Simulation summary

WC run on GaInBP3 (P3m1), uniaxially strained by -2% along [0001] finished: calculated band gap = 0.15 eV